Simulation summary

Q: What does PBEsol give for Br-site Te in tetragonal Br1 Cs2 I1 (I4/mmm, No. 139) (1-in-8 doping, with -0.8% equibiaxial strain parallel to (001))?
A: The net spin moment of the cell is 1 μB and the largest spin moment on one atom is 0.320 μB.

Task: estimate the r2SCAN result for Al-site Ge in cubic Ag1 Al1 Cl6 Cs2 (Fm-3m, No. 225) (substitution level 1/4) (remark: doubtful: the moment doesn't fit the electron count, so bands are partly filled on this k-mesh).
Answer: net spin moment of the cell 0.750 μB and largest spin moment on one atom 0.142 μB

Task: estimate the HSE06@PBE result for a neutral I vacancy (site 2 of 5) in Ge3BrI5 (P3m1) (36-atom cell).
Answer: net spin moment of the cell 1 μB and largest spin moment on one atom 0.093 μB

Task: estimate the PBE result for neutral antisite Ti on the Ba sublattice in cubic Ba2 O6 Sn1 Ti1 (Fm-3m, No. 225) (simulation box of 30 atoms).
Answer: net spin moment of the cell 1.911 μB and largest spin moment on one atom 0.936 μB

Task: estimate the PBEsol result for Zn-site Li in monoclinic Mg2 O3 Zn1 (P2/m, No. 10) (substitution level 1/8) (remark: doubtful: the moment doesn't fit the electron count, so bands are partly filled on this k-mesh).
Answer: net spin moment of the cell 0.890 μB and largest spin moment on one atom 0.067 μB

Q: What does PBE+D2 give for a neutral interstitial H atom in trigonal Ge1 Si5 (P3m1, No. 156) (simulation box of 24 atoms) (remark: doubtful: the moment doesn't fit the electron count, so bands are partly filled on this k-mesh)?
A: The net spin moment of the cell is 0.599 μB and the largest spin moment on one atom is 0.013 μB.

Task: estimate the HSE06 result for Pt-site Au in trigonal C2 Cs2 Pt1 (P-3m1, No. 164) (substitution level 1/6) (remark: doubtful).
Answer: net spin moment of the cell 0.998 μB

Q: What does PBEsol give for a neutral Yb interstitial in Yb (Fm-3m) (27-atom cell) (remark: doubtful; 4f moments left out)?
A: The net spin moment of the cell is 2.756 μB and the largest spin moment on one atom is 0.400 μB.